{"formula": "ordered ZnS0.625Se0.25Te0.125", "sg": "P3m1", "xc": "Stillinger-Weber (force field)", "shear modulus (VRH average) [GPa]": 34.20, "VRH-averaged elastic modulus E [GPa]": 91.76, "C11 [GPa]": 156.9, "C12 [GPa]": 79.46, "C13 [GPa]": 66.36, "C33 [GPa]": 134.5}
{"formula": "intermetallic Co3PdNi2", "sg": "P2/m", "xc": "LDA", "calculated E_g [eV]": 0.00}
{"formula": "intermetallic W4Mo3", "sg": "R-3m", "xc": "HSE06", "volume [A^3/atom]": 15.7}
{"formula": "Sn2PtSe6", "sg": "C2/m", "xc": "rev-vdW-DF2", "lowest optical phonon frequency at Γ (imaginary shown as negative) [1/cm]": 51.67}
{"formula": "intermetallic Y3Zn2In3", "sg": "P-62m", "xc": "PBEsol", "volume [A^3/atom]": 23.1}
{"formula": "ordered Hf0.5Ti0.5ZrNiSi3", "sg": "Cm", "xc": "r2SCAN-L", "remark": "doubtful: it includes the strain energy of another functional's geometry", "heat of formation [eV/atom]": -0.38}
{"formula": "Ta2CoAl3", "sg": "R-3m", "xc": "EAM (force field)", "remark": "doubtful: it relaxed to a cell whose proportions differ from the given one's by over 8%", "bulk modulus B_0 [GPa]": 126}
{"formula": "Ag3In2", "sg": "P-3m1", "xc": "r2SCAN", "volume [A^3/atom]": 21.1}